First-principles data

r²SCAN+rVV10 gives the reaction O-H* + HfCp(OMe)3 → O-Hf(C5H5)(OMe)2* + MeOH (HfCp(OMe)3 = (cyclopentadienyl)trimethoxohafnium) at a full inhibitor layer of bis(dimethylamino)dimethylsilane (bound by SiMe2(NMe2)2 + H* → SiC4H12N* + C2H7N; 2.1 per nm²) on amorphous SiO2 with 4.1 OH per nm² (1.45 nm² cell) (remark: one patch of a glass that a learned potential made; the slab has a lower form) a partial charge of the reacting H atom at the transition state from Bader analysis of 0.65 e and a partial charge of the reacting Hf atom at the transition state from Bader analysis of 2.53 e. r²SCAN+rVV10 predicts that the reaction [C4H10O3P]H* + Hf(MeCp)2Me(OMe) → [C4H10O3P]Hf(MeCp)2(OMe)* + CH4 (Hf(MeCp)2Me(OMe) = methoxo(methyl)bis(methylcyclopentadienyl)hafnium) at a full inhibitor layer of butylphosphonic acid (bound by BuPO3H2 + OH* → PC4H10O3* + H2O; 3.3 per nm²) on a-HfO2 with a surface OH coverage of 6.7 per nm² (1.19 nm² of surface per supercell) (remark: one patch of a glass that a learned potential made) has a partial charge of the reacting H atom at the transition state from Bader analysis of 0.54 e, a partial charge of the reacting O atom at the transition state from Bader analysis of -1.50 e, a partial charge of the reacting Hf atom at the transition state from Bader analysis of 2.30 e and a partial charge of the reacting C atom at the transition state from Bader analysis of -0.55 e. r²SCAN+rVV10 predicts that the reaction OH* + EtOH → OEt* + H2O (EtOH = ethanol) on TiN(111) + 1 ML O (next-layer N sites) + 1/3 ML H (on O) (0.93 nm² of surface per supercell) has a partial charge of the reacting H atom at the transition state from Bader analysis of 0.65 e. r²SCAN+rVV10 gives the reaction N-H* + SiMe3(NMe2) → N-SiMe3* + HNMe2 (first ligand exchange) on β-Si3N4(0001) with 6.0 surface NH2 and 6.0 surface NH species per square nanometre (slab model with a 1.50 nm² lateral cell) a QTAIM (Bader) charge of the reacting H atom at the transition state of 0.49 e and a QTAIM (Bader) charge of the reacting Si atom at the transition state of 2.95 e. r²SCAN+rVV10 predicts that the reaction O-H* + Zr(NEtMe)4 → O-Zr(NEtMe)3* + HNEtMe (first ligand exchange) on hydroxylated ZrO2 (monoclinic) (-111), 4.5 bridging OH/nm^2 (slab model with a 1.33 nm² lateral cell) (remark: crowded by its periodic images) has a QTAIM (Bader) charge of the reacting H atom at the transition state of 0.57 e, a QTAIM (Bader) charge of the reacting Zr atom at the transition state of 2.44 e and a QTAIM (Bader) charge of the reacting N atom at the transition state of -1.22 e. r²SCAN+rVV10 predicts that the reaction O-H* + Ga(NMe2)3 → O-Ga(NMe2)2* + HNMe2 (first ligand exchange) on hydroxylated wurtzite ZnO(0001), OH_br density = 5.6 nm⁻² (br = bridging) (slab model with a 1.08 nm² lateral cell) (remark: the polar slab has an unscreened field) has a QTAIM (Bader) charge of the reacting H atom at the transition state of 0.60 e, a QTAIM (Bader) charge of the reacting Ga atom at the transition state of 1.81 e and a QTAIM (Bader) charge of the reacting N atom at the transition state of -1.14 e. r²SCAN+rVV10 gives the reaction O-H* + Ru(EtCp)2 → O-Ru(EtCp)* + EtCpH (Ru(EtCp)2 = bis(ethylcyclopentadienyl)ruthenium) on a-Ta2O5 with a surface OH coverage of 4.7 per nm² (1.27 nm² of surface per supercell) (remark: one patch of a glass that a learned potential made; the slab has a lower form) a partial charge of the reacting H atom at the transition state from Bader analysis of 0.10 e and a partial charge of the reacting Ru atom at the transition state from Bader analysis of 0.77 e. r²SCAN+rVV10 gives the reaction C2H5O* + H2O → EtOH + OH* at a full inhibitor layer of ethanol (bound by EtOH → C2H5O* + ½ H2; 6.7 per nm²) on bare W(110) slab (1.48 nm² of surface per supercell) a partial charge of the reacting H atom at the transition state from Bader analysis of 0.64 e. r²SCAN+rVV10 predicts that the reaction O-H* + AlMe2(OiPr) → O-AlMe(OiPr)* + CH4 (AlMe2(OiPr) = isopropoxodimethylaluminium) on Cu2O(100) with 5.6×10¹⁴ cm⁻² bridging OH (copper native oxide model) (1.43 nm² of surface per supercell) has a partial charge of the reacting H atom at the transition state from Bader analysis of 0.47 e, a partial charge of the reacting Al atom at the transition state from Bader analysis of 2.48 e and a partial charge of the reacting C atom at the transition state from Bader analysis of -0.64 e. r²SCAN+rVV10 predicts that the reaction O-H* + MoO2(acac)2 → O-MoO(OH)(acac)2* (MoO2(acac)2 = bis(acetylacetonato)dioxomolybdenum) on a-TiO2 with a surface OH coverage of 4.1 per nm² (1.46 nm² of surface per supercell) (remark: one patch of a glass that a learned potential made) has a partial charge of the reacting H atom at the transition state from Bader analysis of 0.62 e and a partial charge of the reacting Mo atom at the transition state from Bader analysis of 2.79 e. r²SCAN+rVV10 gives the reaction nPrCOOH → C4H7O2* + H* (by O-H scission; nPrCOOH = butanoic acid) on bare Cu(111) (0.88 nm² cell) a partial charge of the reacting H atom at the transition state from Bader analysis of 0.07 e. r²SCAN+rVV10 gives the reaction O-H* + MoO2Br2 → O-MoOBr2(OH)* on a-Al2O3 with a surface OH coverage of 7.2 per nm² (1.11 nm² of surface per supercell) (remark: one patch of a glass that a learned potential made; the slab has a lower form) a partial charge of the reacting H atom at the transition state from Bader analysis of 0.63 e and a partial charge of the reacting Mo atom at the transition state from Bader analysis of 2.49 e. r²SCAN+rVV10 predicts that the reaction O-H* + HfCl4 → O-HfCl3* + HCl (first ligand exchange) on (010)-oriented β-Ga2O3 with a hydroxylated surface, 5.8 terminal and 5.8 bridge-bonded OH per nm² (slab model with a 1.37 nm² lateral cell) has a QTAIM (Bader) charge of the reacting H atom at the transition state of 0.40 e, a QTAIM (Bader) charge of the reacting Hf atom at the transition state of 2.52 e and a QTAIM (Bader) charge of the reacting Cl atom at the transition state of -0.43 e. r²SCAN+rVV10 gives the reaction N-H* + Hf(NMe2)4 → N-Hf(NMe2)3* + HNMe2 (first ligand exchange) on AlN(10-10), outermost Al atoms each bonded to one NH2, outermost N atoms each bonded to one H (slab model with a 0.93 nm² lateral cell) (remark: crowded by its periodic images) a QTAIM (Bader) charge of the reacting H atom at the transition state of 0.47 e and a QTAIM (Bader) charge of the reacting Hf atom at the transition state of 2.52 e. r²SCAN+rVV10 gives the reaction O-H* + RuO4 → O-RuO3(OH)* on disordered RuO2 layer on Ru(0001), with 3.8 OH per nm² (a model of ruthenium's native oxide) (1.57 nm² of surface per supercell) (remark: one patch of a glass that a learned potential made) a partial charge of the reacting H atom at the transition state from Bader analysis of 0.60 e and a partial charge of the reacting Ru atom at the transition state from Bader analysis of 2.14 e. r²SCAN+rVV10 gives the etch step *OH + *OH → *O + H2O(g) (H2O forming from OH and a neighbouring OH; once the site has reacted with 2 HF) on (001)-oriented tetragonal SrTiO3 with a clean TiO2-terminated surface (periodic surface cell, 1.21 nm² in area) a TS Bader partial charge on the reacting H atom of 0.62 e.